compound, space group, system, functional, remark, result
Sn3S4Se2, P3m1, -, MACE-MPA-0+D3(BJ) (machine-learned potential), -, formation enthalpy -0.5 eV atom⁻¹
In2Sc3Te6 (110), C2/m, slab thickness = 17.8 Å, HSE06, -, electronic density of states near the Fermi level (within about 0.2 eV) 0.195 states/eV per atom
WNiAl, Cmmm, -, PET-OMat-S (machine-learned potential), doubtful: it relaxed to a cell whose proportions differ from the given one's by over 8%, volume 14 Å³/atom
SnAl2Br6, R3, -, HSE06+D3, -, calculated density 3.411 g/cm3; mean nearest-neighbor separation 2.441 angstrom; a-axis length 6.904 angstrom; unit-cell parameter c 23.08 angstrom; mean nearest-neighbor distance dNN(Br) 2.365 angstrom
Rh6Mg5Te, Cmmm, -, PET-OMat-S (machine-learned potential), -, lowest q = 0 optical phonon frequency ν_opt (minus sign if imaginary) 94.48 cm⁻¹
Cs2ZnF5, P4/mmm, "neutral F vacancy (6-fold site), 32-atom cell, from the pure elements", r²SCAN+SOC, doubtful: it includes the strain energy of another functional's geometry, energy of formation 0.7 eV
RhTi2, I4/mmm, -, PBEsol, -, formation enthalpy -0.6 eV atom⁻¹
Zr5YN6, C2/m, -, HSE06, -, calculated band gap 0.0 eV
RuV2 (010), Cmcm, slab thickness = 12.6 Å, r2SCAN, -, surface energy γ 2.6 J/m2
TaScSr2O6, C2/m, "Re on the Ta site, site fraction 1/4", r2SCAN, -, calculated largest gap near EF 1.889 eV; calculated occupied-unoccupied gap 0.275 eV
Al11MgN8As4, Cm, two solute atoms near each other, PBEsol, -, electronic density of states near the Fermi level (within about 0.4 eV) 0.128 states/eV per atom; pair interaction energy E_int (negative values indicate attraction) 0.609 eV
W3La2O12, C2/c, "Pb on the W site (4-fold site), site fraction 1/6", TM, -, net spin magnetic moment per cell 2 Bohr magnetons; largest atomic spin magnetic moment 0.434 Bohr magnetons
HgGe2S2, R-3m, "P substituting for S, 1 in 14", PBEsol, -, substitution energy 0.4 eV
Al3Ni2Rh, P4/mmm, -, TM, -, electronic density of states near the Fermi level (within about 0.2 eV) 0.380 states/eV per atom
Ag3Pd, P63/mmc, "neutral Pd-on-Ag antisite, periodic cell with 24 atoms", r2SCAN, -, average nearest-neighbor outward relaxation at the defect site -0.014 angstrom; largest atomic shift in the host crystal 0.027 angstrom
Hf2ZnN, -, "(11-20) film, about 10 Å thick (on the ordered crystal's own axes)", HSE06, -, E_vac − EF 3.3 eV
Ba2Rh, P-3m1, "neutral Rh vacancy (site 2 of 2), 36-atom cell", WC, -, electronic density of states near the Fermi level (within about 0.4 eV) 0.608 states/eV per atom
In4IrSc5 (110), P4/mmm, slab thickness = 8.9 Å, HSE06, -, calculated band gap 0.0 eV
CsCu2Cl2I, P21/m, "(100) surface, 7.1 Å film", HSE06, -, electron affinity (EA) 1.8 eV
Ni5GeAs2, Immm, -, HSE06, -, calculated band gap 0.0 eV
NbTaCr2C4, R-3m, -, r2SCAN, -, electronic density of states near the Fermi level (within about 0.4 eV) 0.358 states/eV per atom; spin polarization near EF 27.66 %; largest atomic spin magnetic moment 2.298 Bohr magnetons
Zn5MgS3Se3, Cm, "P on the S site (next to 2 Mg and 2 Zn), 16.7% P substitution", r2SCAN, -, a-axis length 14.71 angstrom; cell parameter along the b axis 3.903 angstrom; unit-cell parameter c 9.442 angstrom; mean distance between the dopant and its 4 nearest neighbours 2.391 angstrom; per-atom volume change ΔV/V0 0.378 %
Mg2Ni3O8, C2/m, "N substituting for O (next to 1 Mg and 2 Ni), 1 in 16", r²SCAN+rVV10, -, net spin magnetic moment per cell 1 Bohr magnetons; largest atomic spin magnetic moment 0.749 Bohr magnetons
BiSc2Ba3O9, P-3m1, "Sr on the Ba site (site 2 of 2), site fraction 1/6", HSE06, doubtful, substitution energy 0.2 eV
FeYGe, I4/mmm, "Sn on the Ge site, site fraction 1/10", PBEsol, -, electronic density of states near the Fermi level (within about 0.4 eV) 0.706 states/eV per atom; spin polarization near EF -16.93 %; net spin magnetic moment per cell 2.378 Bohr magnetons; largest atomic spin magnetic moment 0.407 Bohr magnetons
Ti3Nb2Al2, R-3m, -, PBEsol, -, formation enthalpy -0.2 eV atom⁻¹
NbTaC2, R-3m, -, TPSS, -, electronic density of states near the Fermi level (within about 0.4 eV) 0.347 states/eV per atom
ZnLi3Co8Ge4, I4/mmm, -, PET-OMat-S (machine-learned potential), -, "G_VRH 68.15 GPa; Young's modulus E in the Hill approximation 170.8 GPa; Γ-point frequency of the computational cell's topmost phonon branch 467.4 cm⁻¹; energy of mixing ΔE_mix (reference states: Co2ZnGe and Co2LiGe, both in space group P4/mmm) -26.34 meV per atom; VRH Poisson's ratio 0.253; longitudinal wave velocity of the polycrystalline aggregate 5.212 km/s"
PbSnRu, Ima2, -, HSE06, -, calculated band gap 0.0 eV
Sr3CaO4, Pm-3m, -, OFR2, -, calculated largest gap near EF 3.367 eV; calculated occupied-unoccupied gap 3.367 eV
MoTa, Pmmm, -, MACE-MPA-0 (machine-learned potential), -, formation enthalpy -0.2 eV atom⁻¹
PbCdS2, P1, "Zn substituting for Cd (site 3 of 3), 1 in 6", N12, doubtful: it includes the strain energy of another functional's geometry, substitution energy 0.2 eV